short-circuited capacitor of tetragonal P4mm KNbO3(001) with TiC(001) electrodes, 17 cation planes thick, ending in NbO2, rock-salt TiC strained to fit the film, abrupt single-domain model
functional: r²SCAN+rVV10
remark: this method missed its lab check; the electrode is strained by up to 8.1%; sensitive to the k-mesh; carriers spilled into the film in r2SCAN+rVV10, so barriers and fields reflect a pinned band edge, not the interface; includes any change in the interface's bonding
electron barrier with polarization pointing away from the electrode minus that with it pointing toward the electrode: 0.32 eV
electron barrier change ΔΦ_n upon switching, scaled to the thick-film limit (polarization away from the electrode minus toward it): 0.41 eV
effective screening length of the electrodes: 0.048 Å

polar Pca2_1 Hf0.5Zr0.5O2(001) slab between the N faces of two NbN(111) electrodes shorted together, t_FE = 8 cation layers, ordered cations, B1-NbN strained to the FE lattice, abrupt monodomain model, P vs. cubic fluorite
functional: PBEsol with a finer k-mesh on r²SCAN+rVV10 geometries
remark: the same calculation in r2SCAN+rVV10 missed its lab check; an electrode reconstructed; includes any change in the interface's bonding
electron barrier with polarization pointing away from the electrode minus that with it pointing toward the electrode: -1.28 eV

shorted Ga0.67Sc0.33N thin-film capacitor (wurtzite structure, (0001) orientation) with MoN(0001) electrodes terminated by nitrogen, thickness 8 cation layers, zigzag-chain ordering of the minority cation, MoN in the NiAs structure strained to the film's in-plane lattice, single domain, abrupt interfaces
functional: r²SCAN+rVV10
remark: this method missed its lab check; an electrode reconstructed; includes any change in the interface's bonding
electron barrier with polarization pointing away from the electrode minus that with it pointing toward the electrode: 0.23 eV
electron barrier change ΔΦ_n upon switching, scaled to the thick-film limit (polarization away from the electrode minus toward it): 0.24 eV
effective screening length of the electrodes: 0.009 Å

short-circuited Pt(001)/BaTiO3(001)/Pt(001) capacitor with a tetragonal P4mm film, 17 cation-containing layers, TiO2 facing the electrodes, film at -1% equibiaxial strain, face-centred cubic Pt strained into registry with it, atomically abrupt, monodomain
functional: PBEsol with a finer k-mesh on r²SCAN+rVV10 geometries
remark: the same calculation in r2SCAN+rVV10 missed its lab check; sensitive to the k-mesh; carriers spilled into the film in r2SCAN+rVV10, so barriers and fields reflect a pinned band edge, not the interface; includes any change in the interface's bonding
electron barrier with polarization pointing away from the electrode minus that with it pointing toward the electrode: 0.57 eV

a shorted capacitor of wurtzite Al0.67Sc0.33N (0001) between W-ended WN(0001) electrodes, 8 cation planes thick, ordered alloy with zigzag chains of the rarer cation, NiAs-type WN strained to fit the film, abrupt single-domain model
functional: PBEsol with a finer k-mesh on r²SCAN+rVV10 geometries
remark: the same calculation in r2SCAN+rVV10 missed its lab check; includes any change in the interface's bonding
electron barrier with polarization pointing away from the electrode minus that with it pointing toward the electrode: -0.83 eV

a shorted capacitor of polar (Pca21) Hf0.5Zr0.5O2 (001) between W(110) electrodes, 8 cation planes thick, ordered alloy, at +2% biaxial strain, bcc W strained to fit the film, abrupt single-domain model, polarization counted from cubic fluorite
functional: RPBE on r²SCAN+rVV10 geometries
remark: the same calculation in r2SCAN+rVV10 missed its lab check; includes any change in the interface's bonding
electron barrier with polarization pointing away from the electrode minus that with it pointing toward the electrode: -0.32 eV

a shorted capacitor of wurtzite Al0.67Sc0.33N (0001) between Re(0001) electrodes, 8 cation planes thick, ordered alloy with zigzag chains of the rarer cation, hcp Re strained to fit the film, abrupt single-domain model
functional: r²SCAN+rVV10
remark: this method missed its lab check; includes any change in the interface's bonding
electron barrier with polarization pointing away from the electrode minus that with it pointing toward the electrode: -0.10 eV
electron barrier change ΔΦ_n upon switching, scaled to the thick-film limit (polarization away from the electrode minus toward it): -0.09 eV
effective screening length of the electrodes: -0.004 Å

shorted parallel-plate capacitor made of (0001)-oriented WZ Al0.67Sc0.33N and (111)-oriented, vanadium-terminated VN electrodes, t_FE = 8 cation layers, ordered alloy (minority-cation zigzag chains), B1-VN strained to match the FE, single domain, abrupt electrode/FE interfaces
functional: r²SCAN+rVV10
remark: this method missed its lab check; an electrode reconstructed; includes any change in the interface's bonding
electron barrier with polarization pointing away from the electrode minus that with it pointing toward the electrode: -0.80 eV
electron barrier change ΔΦ_n upon switching, scaled to the thick-film limit (polarization away from the electrode minus toward it): -0.75 eV
effective screening length of the electrodes: -0.031 Å

short-circuited capacitor of tetragonal P4mm KNbO3(001) with TiN(001) electrodes, 17 cation planes thick, ending in NbO2, rock-salt TiN strained to fit the film, abrupt single-domain model
functional: LDA on r²SCAN+rVV10 geometries
remark: the same calculation in r2SCAN+rVV10 missed its lab check; the electrode is strained by up to 6.0%; sensitive to the k-mesh; carriers spilled into the film in r2SCAN+rVV10, so barriers and fields reflect a pinned band edge, not the interface; includes any change in the interface's bonding
electron barrier with polarization pointing away from the electrode minus that with it pointing toward the electrode: 0.02 eV

shorted capacitor of (0001)-oriented wurtzite-type AlN with (001)-oriented, VO2-terminated SrVO3 electrodes, cubic-phase perovskite SrVO3 strained onto a film of 8 cation planes, atomically abrupt contacts, single-domain state
functional: LDA on r²SCAN+rVV10 geometries
remark: the same calculation in r2SCAN+rVV10 missed its lab check; an electrode reconstructed; sensitive to spin; includes any change in the interface's bonding
electron barrier with polarization pointing away from the electrode minus that with it pointing toward the electrode: 1.53 eV

a shorted capacitor of wurtzite AlN (0001) between Mo(110) electrodes, 10 cation planes thick, bcc Mo strained to fit the film, abrupt single-domain model
functional: PBEsol with a finer k-mesh on r²SCAN+rVV10 geometries
remark: the same calculation in r2SCAN+rVV10 missed its lab check; includes any change in the interface's bonding
electron barrier with polarization pointing away from the electrode minus that with it pointing toward the electrode: -0.55 eV

short-circuited Pt(110)/wurtzite Al0.67Sc0.33N(0001)/Pt(110) capacitor, single-domain film of 8 cation layers, minority cations ordered in zigzag chains, sharp interfaces, fcc Pt electrodes strained to the film lattice
functional: LDA on r²SCAN+rVV10 geometries
remark: the same calculation in r2SCAN+rVV10 missed its lab check; the electrode is strained by up to 6.5%; includes any change in the interface's bonding
electron barrier with polarization pointing away from the electrode minus that with it pointing toward the electrode: 0.15 eV

shorted parallel-plate capacitor made of (0001)-oriented WZ Al0.67Sc0.33N and (111)-oriented, carbon-terminated TiC electrodes, t = 8 cation layers, cation-ordered alloy (minority species in zigzag chains), TiC (B1) strained to lattice-match the film, monodomain state
functional: PBEsol with a finer k-mesh on r²SCAN+rVV10 geometries
remark: the same calculation in r2SCAN+rVV10 missed its lab check; the electrode is strained by up to 7.1%; an electrode reconstructed; an interface reacted; a band edge is near the Fermi level in r2SCAN+rVV10, so carriers may spill into the film; includes any change in the interface's bonding
electron barrier with polarization pointing away from the electrode minus that with it pointing toward the electrode: 1.32 eV

short-circuited Cu(001)/PbZr0.5Ti0.5O3(001)/Cu(001) capacitor with a tetragonal P4mm film, 17 cation planes thick, ending in PbO, ordered alloy, fcc Cu strained to fit the film, single domain
functional: r²SCAN+rVV10
remark: this method missed its lab check; an interface reacted; includes any change in the interface's bonding
electron barrier with polarization pointing away from the electrode minus that with it pointing toward the electrode: 0.06 eV
electron barrier change ΔΦ_n upon switching, scaled to the thick-film limit (polarization away from the electrode minus toward it): 0.06 eV
effective screening length of the electrodes: 0.003 Å

a shorted capacitor of wurtzite AlN (0001) between Al(111) electrodes, 10 cation planes thick, fcc Al strained to fit the film, abrupt single-domain model
functional: LDA on r²SCAN+rVV10 geometries
remark: the same calculation in r2SCAN+rVV10 missed its lab check; an electrode reconstructed; includes any change in the interface's bonding
electron barrier with polarization pointing away from the electrode minus that with it pointing toward the electrode: -0.06 eV

short-circuited Ag(110)/wurtzite AlN(0001)/Ag(110) capacitor, 8 cation layers, fcc silver pseudomorphic to the film, single ferroelectric domain, abrupt junctions
functional: LDA on r²SCAN+rVV10 geometries
remark: the same calculation in r2SCAN+rVV10 missed its lab check; the electrode is strained by up to 7.0%; an electrode reconstructed; includes any change in the interface's bonding
electron barrier with polarization pointing away from the electrode minus that with it pointing toward the electrode: 1.29 eV

shorted metal-ferroelectric-metal structure of Pca2_1 ZrO2(001) with Ag(111) as top and bottom electrodes, monodomain ferroelectric 8 cation layers thick, fcc Ag strained to be commensurate with it, sharp interfaces, zero of polarization at cubic fluorite
functional: r²SCAN+rVV10
remark: this method missed its lab check; the electrode is strained by up to 5.3%; includes any change in the interface's bonding
electron barrier with polarization pointing away from the electrode minus that with it pointing toward the electrode: 0.08 eV
electron barrier change ΔΦ_n upon switching, scaled to the thick-film limit (polarization away from the electrode minus toward it): 0.08 eV
effective screening length of the electrodes: 0.007 Å

a shorted capacitor of tetragonal (P4mm) KNbO3 (001) between IrO2-ended SrIrO3(001) electrodes, 17 cation planes thick, ending in KO, cubic perovskite SrIrO3 strained to fit the film, abrupt single-domain model
functional: PBEsol with a finer k-mesh on r²SCAN+rVV10 geometries
remark: the same calculation in r2SCAN+rVV10 missed its lab check; sensitive to spin; a band edge may be pinned at the Fermi level; includes any change in the interface's bonding
electron barrier with polarization pointing away from the electrode minus that with it pointing toward the electrode: 0.85 eV

a shorted capacitor of wurtzite Al0.67Sc0.33N (0001) between Al(111) electrodes, 12 cation planes thick, ordered alloy with zigzag chains of the rarer cation, fcc Al strained to fit the film, abrupt single-domain model
functional: PBEsol on r²SCAN+rVV10 geometries
remark: the same calculation in r2SCAN+rVV10 missed its lab check; an electrode reconstructed; includes any change in the interface's bonding
electron barrier with polarization pointing away from the electrode minus that with it pointing toward the electrode: -0.17 eV

short-circuited capacitor of tetragonal P4mm BaTiO3(001) with TiC(001) electrodes, 16 cation planes thick, ending in TiO2 below and BaO above, rock-salt TiC strained to fit the film, abrupt single-domain model, at the top electrode
functional: LDA on r²SCAN+rVV10 geometries
remark: the same calculation in r2SCAN+rVV10 missed its lab check; the electrode is strained by up to 8.2%; a band edge may be pinned at the Fermi level; sensitive to the k-mesh; carriers spilled into the film in r2SCAN+rVV10, so barriers and fields reflect a pinned band edge, not the interface; includes any change in the interface's bonding
electron barrier with polarization pointing away from the electrode minus that with it pointing toward the electrode: -0.31 eV

P4mm BaTiO3(001) slab between two SrO-terminated SrRuO3(001) electrodes held at the same potential, 17 cation planes thick, ending in TiO2, cubic perovskite SrRuO3 strained to fit the film, abrupt single-domain model, with Zr in place of all the outermost cations at its top interface, at the top electrode
functional: RPBE on r²SCAN+rVV10 geometries
remark: the same calculation in r2SCAN+rVV10 missed its lab check; a band edge is near the Fermi level in r2SCAN+rVV10, so carriers may spill into the film; includes any change in the interface's bonding
electron barrier with polarization pointing away from the electrode minus that with it pointing toward the electrode: 0.24 eV

shorted MIM structure with cobalt-terminated CoAl(001) plates and a (001)-oriented P4mm PbTiO3 insulator, 17 cation layers, PbO-terminated, CsCl-type CoAl strained to match the film, abrupt interfaces, single domain
functional: RPBE on r²SCAN+rVV10 geometries
remark: the same calculation in r2SCAN+rVV10 missed its lab check; sensitive to spin; carriers spilled into the film in r2SCAN+rVV10, so barriers and fields reflect a pinned band edge, not the interface; includes any change in the interface's bonding
electron barrier with polarization pointing away from the electrode minus that with it pointing toward the electrode: 0.75 eV

short-circuited Au(111)/wurtzite AlN(0001)/Au(111) capacitor, 8 cation layers, fcc gold pseudomorphic to the film, single ferroelectric domain, abrupt junctions
functional: PBEsol on r²SCAN+rVV10 geometries
remark: the same calculation in r2SCAN+rVV10 missed its lab check; the electrode is strained by up to 6.6%; includes any change in the interface's bonding
electron barrier with polarization pointing away from the electrode minus that with it pointing toward the electrode: 1.05 eV

polar Pca2_1 Hf0.5Zr0.5O2(001) slab between the Ta faces of two TaC(111) electrodes shorted together, t_FE = 8 cation layers, ordered cations, B1-TaC strained to the FE lattice, abrupt monodomain model, P vs. cubic fluorite
functional: LDA on r²SCAN+rVV10 geometries
remark: the same calculation in r2SCAN+rVV10 missed its lab check; includes any change in the interface's bonding
electron barrier with polarization pointing away from the electrode minus that with it pointing toward the electrode: -0.53 eV

a shorted capacitor of polar (Pca21) Hf0.5Zr0.5O2 (001) between Mo(110) electrodes, 8 cation planes thick, ordered alloy, bcc Mo strained to fit the film, abrupt single-domain model, polarization counted from cubic fluorite, with 1/2 O added and 1/2 H added for each outermost cation at its top interface, at the bottom electrode
functional: PBEsol with a finer k-mesh on r²SCAN+rVV10 geometries
remark: the same calculation in r2SCAN+rVV10 missed its lab check; includes any change in the interface's bonding
electron barrier with polarization pointing away from the electrode minus that with it pointing toward the electrode: 0.17 eV

shorted metal-ferroelectric-metal structure of Pca2_1 Hf0.5Zr0.5O2(111) with Ru(0001) as top and bottom electrodes, 6 cation planes thick, ordered alloy, hcp Ru strained to fit the film, abrupt single-domain model, polarization counted from cubic fluorite, with Nb in place of all the outermost cations and 1/2 O added for each outermost cation at its top interface, at the top electrode
functional: r²SCAN+rVV10
remark: this method missed its lab check; includes any change in the interface's bonding
electron barrier with polarization pointing away from the electrode minus that with it pointing toward the electrode: -0.41 eV
electron barrier change ΔΦ_n upon switching, scaled to the thick-film limit (polarization away from the electrode minus toward it): -0.35 eV
effective screening length of the electrodes: -0.049 Å

a shorted capacitor of tetragonal (P4mm) KNbO3 (001) between Ni-ended NiAl(001) electrodes, 17 cation planes thick, ending in KO, CsCl-type NiAl strained to fit the film, abrupt single-domain model
functional: LDA on r²SCAN+rVV10 geometries
remark: the same calculation in r2SCAN+rVV10 missed its lab check; a band edge is near the Fermi level in r2SCAN+rVV10, so carriers may spill into the film; includes any change in the interface's bonding
electron barrier with polarization pointing away from the electrode minus that with it pointing toward the electrode: 0.74 eV

short-circuited Ir(001)/PbTiO3(001)/Ir(001) capacitor with a tetragonal P4mm film, 17 cation planes thick, ending in PbO, fcc Ir strained to fit the film, abrupt single-domain model
functional: LDA on r²SCAN+rVV10 geometries
remark: the same calculation in r2SCAN+rVV10 missed its lab check; includes any change in the interface's bonding
electron barrier with polarization pointing away from the electrode minus that with it pointing toward the electrode: -0.14 eV

polar Pca2_1 Hf0.5Zr0.5O2(001) slab between the Ti faces of two TiN(111) electrodes shorted together, 8 cation planes thick, ordered alloy, rock-salt TiN strained to fit the film, abrupt single-domain model, polarization counted from cubic fluorite, with Ti in place of all the outermost cations at its top interface, at the bottom electrode
functional: RPBE on r²SCAN+rVV10 geometries
remark: the same calculation in r2SCAN+rVV10 missed its lab check; sensitive to spin; includes any change in the interface's bonding
electron barrier with polarization pointing away from the electrode minus that with it pointing toward the electrode: 0.38 eV

shorted capacitor of polar (Pca21) Hf0.5Zr0.5O2 (001) on Ti-ended TiN(111) and under W(110), 8 cation planes thick, ordered alloy, rock-salt TiN and bcc W strained to fit the film, abrupt single-domain model, polarization counted from cubic fluorite, at the top electrode
functional: TASK on r²SCAN+rVV10 geometries
remark: the same calculation in r2SCAN+rVV10 missed its lab check; includes any change in the interface's bonding
electron barrier with polarization pointing away from the electrode minus that with it pointing toward the electrode: -0.62 eV

a shorted capacitor of wurtzite GaN (0001) between CoAl(110) electrodes, 8 cation planes thick, CsCl-type CoAl strained to fit the film, abrupt single-domain model
functional: RPBE on r²SCAN+rVV10 geometries
remark: the same calculation in r2SCAN+rVV10 missed its lab check; sensitive to spin; includes any change in the interface's bonding
electron barrier with polarization pointing away from the electrode minus that with it pointing toward the electrode: -0.78 eV

shorted parallel-plate capacitor made of (0001)-oriented WZ ZnO and (111)-oriented, silicon-terminated NiSi2 electrodes, 8 cation layers thick, fluorite-structure NiSi2 strained to match the film, single domain with abrupt interfaces
functional: PBEsol with a finer k-mesh on r²SCAN+rVV10 geometries
remark: the same calculation in r2SCAN+rVV10 missed its lab check; carriers spilled into the film in r2SCAN+rVV10, so barriers and fields reflect a pinned band edge, not the interface; includes any change in the interface's bonding
electron barrier with polarization pointing away from the electrode minus that with it pointing toward the electrode: -0.47 eV